DFT results

## Ni4AgCuBi2 (Pm)
PET-OMat-S (machine-learned potential) results
remark: doubtful: it relaxed to a cell whose proportions differ from the given one's by over 8%
lowest optical phonon at the zone centre (negative if imaginary): 48.21 cm⁻¹

## calcium (Im-3m)
MEAM (force field) results
energy relative to the fcc structure: 26.20 meV/atom